wurtzite AlN in P6<sub>3</sub>mc, substitutional Ca on the Al site paired with substitutional Zr on the Al site, charge 0, atom: Zr with 5 N at 2.00 to 2.82 Å, part of the defect; HSE06 ΔSCF on r²SCAN geometries (remark: such values missed their lab check, which had only other elements); Zr 3d binding energy minus that of zirconium substituting for aluminum in charge state +1 -0.75 eV
bilayer of a-ZrO<sub>2</sub> on top of a-Al<sub>2</sub>O<sub>3</sub>, Zr atom (bonded to 6 O at 1.94 to 2.64 Å; 2.1 Å from the defect's centre; 4.6 Å into the amorphous ZrO2 from the interface) at an O vacancy (charge +1; spin moment 1 μB; 5.7 Å into the amorphous ZrO2 from the interface) in a stack; HSE06 ΔSCF (remark: atoms' shifts narrowly missed their lab check; one small model of the interface; the mean of any spin-split line; includes a move of the unpaired electrons, which photoemission may not show); Zr 3d binding energy shift with respect to the same atom without the defect -0.42 eV
o-phase Hf<sub>0.5</sub>Zr<sub>0.5</sub>O<sub>2</sub>(100) on an amorphous SiO<sub>2</sub> layer, Zr atom (bonded to 2 H at 1.89 to 1.91 Å and 6 O at 2.06 to 2.42 Å; bonded to the added H; 1.5 Å into the orthorhombic Hf0.5Zr0.5O2 from the interface) at an O vacancy with added 2 H (charge 0; 0.9 Å into the orthorhombic Hf0.5Zr0.5O2 from the interface) in a stack; HSE06 ΔSCF (remark: atoms' shifts narrowly missed their lab check; one small model of the interface; the alloy is an ordered stand-in); ΔE<sub>B</sub>(Zr 3d) relative to the mean defect-free o-Hf<sub>0.5</sub>Zr<sub>0.5</sub>O<sub>2</sub> line -0.56 eV
a-ZrO<sub>2</sub> between two TiN(001) contacts (5.2 extra O/nm²), Zr atom (bonded to 5 O at 2.05 to 2.18 Å and 1 N at 2.72 Å; 2.4 Å from the defect's centre; 2.7 Å into the amorphous ZrO2 from the electrode's outer plane) at an O vacancy (1.9 Å into the amorphous ZrO2 from the electrode's outer plane) in a stack; r²SCAN ΔSCF (remark: atoms' shifts narrowly missed their lab check; one small model of the interface; a lower structure may be missing; a final state screened by an electron from the metal, up to 1 eV under the poorly screened one; the shift's zero is unsure by a few tenths of an eV); shift in the zirconium 3d core-electron binding energy from its mean between 3 and 5.5 Å from the metal in defect-free amorphous ZrO<sub>2</sub> -0.30 eV
ordered Hf<sub>0.5</sub>Zr<sub>0.5</sub>O<sub>2</sub> in Pc, substitutional La on the Zr site paired with an O monovacancy, polar orthorhombic phase, Hf and Zr in alternate (001) planes, charge -3, on the O site with 2 Zr at 2.04 to 2.16 Å and 1 Hf at 2.13 Å, atom: Zr with 6 O at 2.11 to 2.35 Å, 2.1 Å from the defect; PBEsol ΔSCF on r²SCAN geometries (remark: such values missed their lab check, which had only other elements); Zr 3d binding energy shift with respect to the pristine bulk -2.31 eV